At the r2SCAN+rVV10 level, triclinic InCuBi₂O₆ (space group P1̄, no. 2) shows an energy above competing phases of 63 meV/atom.